Calculated properties

ScInS2 (space group R-3m); HLE16; theoretical widest gap near the Fermi level: 0.944 eV; theoretical gap between filled and empty levels: 0.944 eV
orthorhombic SnCa2S4(100) (space group Pbam, orthorhombic), 17.6 Å thick; hybrid DFT (HSE06); ionization energy: 6.02 eV
orthorhombic IrCuGeS4 (space group Imma, orthorhombic), neutral sulfur vacancy defect (Vac_S) (next to 1 Cu, 1 Ge and 2 Ir), 28-atom supercell, referenced to the pure elements; DFT (r2SCAN); formation energy: 3.30 eV
tetragonal Pd4ScBa2Sb3 (space group P-4m2, tetragonal); DFT (PBEsol); formation energy: -0.86 eV per atom